Calculated properties

Compound, Case, Method, Remark, O 1s core-level shift (CLS) from the mean O binding energy in the pristine film [eV]
a-In–Ga–Zn–O with cation ratio In:Ga:Zn = 2:1:1, "O atom (neighbours Ga at 1.88 Å (which has 3 O), Ga at 2.03 Å (5 O), Zn at 2.18 Å (3 O), In at 2.23 Å (5 O); 2.46 Å from the defect) at an O vacancy holding one H (charge -1; as H on metal; the missing O was bonded to 2 Ga and 1 Zn; nearest metals Ga at 1.7 Å, Ga at 1.9 Å, Zn at 2.4 Å, Ga at 2.6 Å and Ga at 3.7 Å)", r2SCAN ΔSCF, "not checked against measurements; a learned potential made the glass; the structure isn't a minimum in HSE06; metals trap two of the electrons, and in HSE06 such forms are almost never as stable as charge +1; without the cell's charged background, about 0.2 eV higher per unit of positive charge", 0.60